| crystal | space group | case | method | result | expt. |
|---|---|---|---|---|---|
| cubic CsPbBr3 | Pm-3m | - | r2SCAN+rVV10 | magnetic moment 0.00 μ_B/atom | - |
| FeBi₂ | Pnnm | - | DFT-r2SCAN | magnetic moment 0.72 μ_B/atom | - |
| KNaO | P4/nmm | - | DFT-r2SCAN | magnetic moment 0.00 μ_B/atom | - |
| L10 CoNi | - | - | DFT-r2SCAN | formation enthalpy -0.01 eV per atom | - |
| K2SiF6 | P-3m1 | - | DFT-PBEsol | magnetic moment 0.00 μ_B/atom | - |
| RbCeTe2 | R-3m | - | DFT-r2SCAN | magnetic moment 0.00 μ_B/atom | - |
| bismuth scandium oxide (BiScO₃) | R3c | - | DFT-HSE06 | computed energy gap 4.29 eV | - |
| ScNi₂Al | Fm-3m | - | PBEsol, at 300 K with vibrations | V(300 K) from PBEsol including phonons 13.55 Å³ per atom | - |
| KGaSi | P6₃/mmc | - | r2SCAN+rVV10 | bulk modulus K 38 GPa | - |
| NaAgCdS₂ | P3m1 | - | DFT-r2SCAN | mass per unit volume 4.68 g cm⁻³; decomposition energy (negative if stable) 26 meV atom⁻¹; energy of cohesion 2.93 eV per atom | - |
| CsScO2 | Fd-3m | - | DFT-HSE06 | computed energy gap 4.39 eV | - |
| NaSbF6 | Fm-3m | gap: HSE06, wavelength: 589, thickness: 500 | r2SCAN with independent particles and HSE06's gap | IPA optical dielectric constant 1.75 | - |
| OsBi2 | I4/mcm | - | DFT-r2SCAN | volume 23.0 Å³ per atom | - |
| NaZnAs | P4/nmm | - | Boltzmann equation in r2SCAN | average lattice thermal conductivity at 300 K (r2SCAN) 2.64 W m-1 K-1 | - |
| InAl3 | Pm-3m | - | PBEsol, fully quasi-harmonic | direction-averaged CLTE (PBEsol, full QHA, T = 300 K) 35.0 ×10⁻⁶ K⁻¹ | - |
| AsTe | Fm-3m | - | PBEsol, Reuss's bound at 300 K | Reuss-averaged bulk modulus at 300 K (PBEsol) 66 GPa | - |
| Heusler Pd₂HfAl | - | - | DFT-r2SCAN | mass per unit volume 10.67 g cm⁻³; decomposition energy (negative if stable) -2 meV atom⁻¹; energy of cohesion 5.37 eV per atom; DOS(E_F) 0.55 per eV per atom | - |
| NbRuSb | F-43m | element: Sb | PBEsol, harmonic | one-dimensional root mean square displacement of antimony atoms at 298 K (PBEsol) 0.064 Å | - |
| Zr₂PdH₂ | I4/mmm | - | DFT-r2SCAN | computed energy gap 0.00 eV | - |
| lithium zinc phosphide (LiZnP) | P4/nmm | - | DFT-r2SCAN | mass per unit volume 3.57 g cm⁻³; decomposition energy (negative if stable) 98 meV atom⁻¹; energy of cohesion 2.70 eV per atom | - |
| reidite (zirconium(IV) silicate) | - | - | DFT-r2SCAN | conduction-band density of states effective mass 18.80 m_0; electron effective mass in the lightest direction 5.45 m_0; effective electron mass m_n* in the direction of largest mass 17.05 m_0; splitting between the lowest and next conduction bands at the conduction band minimum 0.19 eV; DOS effective mass m_d* for holes 5.60 m_0; minimum eigenvalue of the hole effective-mass tensor 1.63 m_0 | - |
| antifluorite dilithium oxide | - | - | DFT-r2SCAN | mass per unit volume 2.08 g cm⁻³; decomposition energy (negative if stable) -734 meV atom⁻¹; energy of cohesion 3.98 eV per atom | density 2.013 g/cm³ (CaF2 type), cohesive energy 279 kcal/mol (298 K) |
| Rb2GeF6 | P-3m1 | gap: own, wavelength: 589, thickness: 500 | r2SCAN with independent particles and r2SCAN's gap | IPA optical dielectric constant 2.17 | - |
| dipotassium magnesium dicarbonate (K₂Mg(CO₃)₂) | R-3m | - | DFT-r2SCAN | volume 12.0 Å³ per atom | - |